Simulation summary

K3WP3 (Cmce); r2SCAN+rVV10; calculated density: 3.18 g/cm³; formation energy with respect to competing phases: 107 meV atom⁻¹; cohesive energy E_c: 3.54 eV/atom; electronic density of states at the Fermi level N(E_F): 0.18 per eV per atom
rhombohedral Pb2Zr9C8 (R-3m); r2SCAN; calculated density: 7.72 g/cm³; formation energy with respect to competing phases: 38 meV atom⁻¹; cohesive energy E_c: 7.08 eV/atom; electronic density of states at the Fermi level N(E_F): 0.30 per eV per atom
CuMoO4-III (P-1); r2SCAN; calculated density: 5.56 g/cm³; formation energy with respect to competing phases: -7 meV atom⁻¹; cohesive energy E_c: 5.13 eV/atom
tetragonal Rh2LaCaGe2 (P4/nmm); r2SCAN; calculated density: 7.00 g/cm³; formation energy with respect to competing phases: 55 meV atom⁻¹; cohesive energy E_c: 4.97 eV/atom; electronic density of states at the Fermi level N(E_F): 0.42 per eV per atom